DFT results

| crystal | system | functional | remark | σ(E_f) over sites, q = 0 [eV] |
|---|---|---|---|---|
| amorphous indium gallium oxide (In:Ga = 3:1 in atomic ratio) with interstitial oxygen | Fermi level at the conduction band minimum, against ½O2 | HISS | a learned potential made the glass; not checked against measurements, and a related check on crystals missed | 0.16 |
| vacant O site in amorphous SnO2 | Fermi level at the conduction band minimum, against ½O2 | HISS | a learned potential made the glass; not checked against measurements; some of its traps are shallow in r2SCAN, and may ionise in a larger cell; at some sites another trap is over 1 eV lower | 1.07 |